Crystal	System	Theory	Remark	¹¹⁵In quadrupolar coupling constant C_Q [MHz]
amorphous InGaZnO4 cooled from the melt at 270 K/ps	In atom (bonded to 6 O; 3.61 Å from the defect) at interstitial H (charge -1; as H on metal; nearest metals Ga at 1.6 Å, Zn at 2.5 Å, Zn at 2.8 Å, Ga at 3.1 Å and Ga at 3.2 Å)	LAK on r²SCAN geometries	such values missed their lab check, which had only other elements; a learned potential made the glass; usually not the lowest form at this charge	-132